Calculated properties

compound & space group & functional & mean density of states in a window of roughly ±0.2 eV centred on E$_{F}$ [states/eV per atom] \\
\hline
tungsten titanium telluride (WTiTe$_{4}$) & Cm & DFT-LDA & 0.661 \\